crystal & symmetry & system & method & remark & result \\
\hline
amorphous oxide with a metal composition of In:Ga:Zn = 5:1:3 & - & O atom (neighbours Zn at 2.08 Å (which has 4 O), In at 2.14 Å (5 O), In at 2.15 Å (5 O), In at 2.28 Å (6 O); 2.69 Å from the defect) at an O vacancy (charge 0; the missing O was bonded to 2 In and 2 Zn; nearest metals In at 1.4 Å, Zn at 1.8 Å, Zn at 2.6 Å, In at 2.6 Å and Zn at 3.1 Å) & r2SCAN ΔSCF & not checked against measurements; a learned potential made the glass & core-level O 1s binding-energy shift (relative to its element's mean in the defect-free film) -0.27 eV \\
gaseous AlFCl & - & name: chlorofluoroaluminium & ωB97M-V//ωB97X-D3(BJ) & not checked against measurements & vertical ionization energy 9.03 eV; vertical electron affinity 1.84 eV; adiabatic electron affinity 2.28 eV; anion vertical detachment energy 2.70 eV \\
Si(100)-(2×1) with F-saturated dimers (1 F on each dimer Si) & - & recoil ejection of F from the surface, single trajectory, topmost F bonded to 1 surface Si atom and given 6.914 eV of kinetic energy along the outward normal, 1.18 nm² supercell, T = 0 K & r2SCAN molecular dynamics & - & rise of the F (at 6.73 fs) 0.53 Å; rise of the F (at 14.89 fs) 1.06 Å; rise of the F (at 25.39 fs) 1.58 Å; rise of the F (at 36.52 fs) 2.01 Å; rise of the F (at 52.98 fs) 2.52 Å; rise of the F (at 72.05 fs) 3.03 Å \\
single gold atom on the TiN(111) surface capped by a full NH monolayer at the lattice sites of the next nitrogen layer & - & - & r2SCAN+rVV10 & this method missed its lab check on metal adatoms; an idealized termination & adsorption energy from the free atom (negative if bound) -1.711 eV \\
amorphous InGaZnO4 with 6.9 OH per nm² & - & surface Ga atom (bonded to 4 O, and to N of the adsorbate; 0.7 Å below the adsorbate-free surface's top heavy atom) beside intact adsorbed HfCp(NMe2)3, coverage 0.86 per nm² & HSE06 ΔSCF on r2SCAN+rVV10 geometries & its lab check passed, but had no case like this; one small patch, and a learned potential made the glass; the surface is metastable, as it has a lower form; its calibration, in a metal, may not carry over & core-level Ga 2p3/2 binding energy (from the vacuum level of the adsorbate-free surface, calibrated to one measured line) 1121.90 eV \\
N on O's site with added H near the interface of amorphous HfO2 on amorphous In3GaZn2O8 & - & 6.4 Å into the amorphous In3GaZn2O8 from interface 1 & HSE06 & one site in one model & net spin moment (charge state 0) 0.00 μB \\
germanium & Fd3̄m & interstitial Ge at the 90° Shockley partial, Burgers vector 1/6⟨112⟩, line along ⟨110⟩, glide plane (111), core structure: glide set, with the double-period reconstruction, one defect per 16.1 Å of line & dielectric-dependent r2SCAN hybrid on r2SCAN geometries & the same calculation in r2SCAN missed its lab check in Si; an electronic state is unsure & binding energy to the dislocation (positive if they attract, charge 0) 2.23 eV \\
O at a subsurface interstitial site of the Al/Rh-terminated RhAl(110) surface & - & adsorbate density 10.6 O nm⁻² (8/cell), lowest-energy subsurface position of the weakest-bound atom for depths down to 2.15 Å, remaining adsorbates on the surface & rev-vdW-DF2 & this method missed its lab check on pure metals; the layer reconstructs the surface, and other reconstructions may be lower; a whole plane shifted sideways, so it may depend on the slab's size; metastable, as a structure with another adatom moved lies lower & energy relative to O on the surface 1.42 eV \\